1. Mo₃Si₄ (I4/mmm, tetragonal): DFT-r2SCAN net magnetic moment 0.00 μB/atom